Computed values

[WC] TiTa₅C₃ [R3, rhombohedral]: average DOS within approximately ±0.4 eV of the Fermi level = 0.507 states/eV per atom
[HSE06 hybrid DFT] Ti2Ru3IrAl2 [P4/mmm], neutral Ti-on-Ru antisite (next to 8 Ti), 32-atom cell: average DOS within approximately ±0.4 eV of the Fermi level = 0.333 states/eV per atom
[rVV10] Fe₄IrCoSi₂ [P4̄m2, tetragonal], neutral antisite Co on the Ir sublattice, 32-atom cell: average DOS within approximately ±0.4 eV of the Fermi level = 0.605 states/eV per atom, spin polarization near E_F = -6.80 %, net spin magnetization integrated over the cell = 39.08 Bohr magnetons, largest single-site spin moment (m_max) = 2.662 Bohr magnetons
[TM] Sr2AgCu3Sb4 [P-4m2], neutral Sb vacancy (site 1 of 3), 30-atom cell: average DOS within approximately ±0.4 eV of the Fermi level = 0.310 states/eV per atom